First-principles data

CaNi$_{4}$Sn$_{2}$ in I4/mcm, (101) face, 8.1 Å thick layer
functional: r2SCAN+rVV10+SOC
WF: 4.0 eV

Li2TlI3 in P-4m2, Hg substituting for Tl, 1 in 4
functional: DFT (PBEsol)
remark: doubtful
total magnetic moment per cell: 0.333 μB
maximum local spin moment: 0.074 μB